DFT results

1. cubic CrPb₄ (Im3̄m): LDA (remark: not the ground state; without LO-TO splitting) top optical phonon 193 cm⁻¹
2. monoclinic CaTl₂Cl₄ (C2/m): PBEsol (remark: doubtful: the cells may differ in a second way, such as a distortion that only some of them made, so their differences needn't come from the stated change) static permittivity 13.5